{"compound": "orthorhombic MoPt3", "space_group": "Pmmn, no. 59", "method": "r2SCAN meta-GGA", "K_0 [GPa]": 290}
{"compound": "hexagonal barium platinate(10-10) slab", "space_group": "P6_3/mmc, no. 194", "method": "r2SCAN meta-GGA", "remark": "perhaps lowered by a distortion", "surface energy [J/m²]": 1.0}
{"compound": "cubic Mg4Pd5Sb4(110) slab", "space_group": "P-43m, no. 215", "method": "RPBE", "E_ads(H) from RPBE [eV]": -0.07}
{"compound": "Tl2Ag5In5(SO4)12", "space_group": "P2/m", "method": "HSE06 hybrid DFT", "magnetic moment per atom [Bohr magnetons per atom]": 0.0}
{"compound": "triclinic ordered Cs1.5K0.5TeO3", "space_group": "P-1, no. 2", "method": "r2SCAN+rVV10", "DOS effective mass of electrons m_de [mₑ]": 4.27, "m*_DOS,h [mₑ]": 5.16, "minimum energy separation to the next conduction band for states near the CBM [eV]": 0.04, "lightest principal electron mass [mₑ]": 1.90, "electron effective mass in the heaviest direction [mₑ]": 9.65, "energy separation between the CBM and the opposite-spin conduction band edge [eV]": 0.00}
{"compound": "trigonal ScAl3Te6", "space_group": "P-31c, no. 163", "system": "v_{Te} center", "method": "the study of a defect in HSE06 (with r2SCAN+rVV10's lattice and size correction)", "E_C − E_D (HSE06) [eV]": 1.34, "HSE06 energy separation between the deepest anion vacancy level and the nearer band edge [eV]": 0.87}
{"compound": "rhombohedral Li6AcSb3", "space_group": "R-3m, no. 166", "method": "G0W0 with spin-orbit coupling", "calculated E_gap [eV]": 0.8}
{"compound": "rhombohedral Cu5As2", "space_group": "R-3m, no. 166", "method": "r2SCAN meta-GGA", "formation energy from the elements [eV atom⁻¹]": 0.1}